bare TiN(100) slab, one impact of a neutral 35 eV Ar atom, arriving at 90° to the surface plane, directed at a point 0.1 Å from the center of the broadest gap among the uppermost atoms, line of approach 1.40 and 1.58 Å from two top nitrogen atoms, target at 0 K, depths beneath the host's outermost atom, negative toward the vacuum
functional: r²SCAN molecular dynamics
remark: one trajectory, not a mean
E_kin of the projectile at 29.8 fs: 8.23 eV
E_kin of the projectile at 52.6 fs: 0.32 eV
E_kin of the projectile at 117.1 fs: 2.21 eV
E_kin of the projectile at 147.1 fs: 5.89 eV
E_kin of the projectile at 170.1 fs: 6.83 eV
E_kin of the projectile at 192.6 fs: 6.86 eV

chlorinated monoclinic HfO2(-111) bearing 2.3 terminal Cl/nm² and 6.9 μ-Cl/nm², one impact of a neutral 15 eV Ar atom, incident along the normal, aimed at a point 0.1 Å from the highest atom, which is Cl, on a line that passes 0.07 Å from Cl 2.1 Å above the top and 0.70 Å from Hf 0.2 Å below the top, slab at 0 K, at the moment of the greatest force on the projectile
functional: r²SCAN molecular dynamics
remark: the total energy wasn't well conserved; one trajectory, not a mean
E_k(projectile): 3.06 eV